Formula & System & Method & Remark & E$_{act}$ vs. separately adsorbed reactants [eV] \\
\hline
reaction Ir(cod)(Cp)* + O* → Ir(cod)* + cyclo[CH(O)CHCHCHCH]* on Ir(111) & cod: 1,5-cyclooctadiene & r2SCAN+rVV10//rev-vdW-DF2 & the same calculation in rev-vdW-DF2 missed its lab check; the path may rise further; only an estimate, as no saddle converged & 1.14 \\
c-[C(CH(CH$_3$)$_2$)CHCC(CH$_3$)(O)CHCH]* + O* → c-[C(CH(CH$_2$)(CH$_3$))CHCC(CH$_3$)(O)CHCH]* + OH* on Ru(10$\bar{1}$5) & - & rev-vdW-DF2 & this method missed its lab check & 1.39 \\
the reaction CHCHCHCHCHO* + O* → CHCHCHCHCO* + OH* on Co(0001) & - & RPBE//rev-vdW-DF2 & - & 1.15 \\
the reaction cyclo[CH(O)CH2CH2CHCHCH2CH2CH]* + O* → cyclo[CCH2CH2CH(O)CHCH2CH2CH]* + OH* on Rh(211) & - & RPBE//rev-vdW-DF2 & - & 1.41 \\
reaction Mo(N(CH3)2)* + O* → Mo(CH3NCH2)* + OH* on Mo(321) & - & r2SCAN+rVV10//rev-vdW-DF2 & the same calculation in rev-vdW-DF2 missed its lab check & 1.34 \\
the reaction H2* + F* → HF* + H* on Mo/N-terminated β-Mo2N(001) & - & RPBE//rev-vdW-DF2 & - & 1.21 \\
the reaction Al(CH3)3* + RhF6* → Al(CH3)3F* + RhF5* on Al/Rh-terminated RhAl(110) & - & r2SCAN+rVV10//rev-vdW-DF2 & the same calculation in rev-vdW-DF2 missed its lab check; a lower minimum lies just before the saddle; further bonds break past the saddle; the top lies below the separated reactants or products & -1.44 \\
the reaction CH2CN* + O* → CHCN* + OH* on Cu(111) & - & rev-vdW-DF2 & this method missed its lab check & 0.79 \\